{"compound": "GaBSb2", "space_group": "#156", "method": "revPBE", "mean density of states in a window of roughly ±0.2 eV centred on E_F [states/eV per atom]": 0.068}